DFT results

Cd(0001)/NbN(110) interface by r²SCAN+rVV10 -> interface distance d<sub>int</sub> 2.49 angstrom
I41/amd TbAsO4(100) on P-3m1 HfS2(0001) by r²SCAN+rVV10 with HSE06 band edges (remark: 4f levels left out) -> valence band step from the substrate to the film -1.98 eV, conduction band step from the substrate to the film 2.18 eV
Zr<sub>3</sub>In–CdZnTe<sub>2</sub>(110) interface by r²SCAN with HSE06 band edges (remark: this method failed its lab check) -> n-type barrier height 0.34 eV, p-type barrier height 1.14 eV
F-43m GaP(110)/Pnma Sb<sub>2</sub>S<sub>3</sub>(100) interface by r²SCAN+rVV10 -> separation work 0.35 J/m2, d<sub>min</sub> (film–substrate) 2.47 angstrom, interface dipole 0.73 eV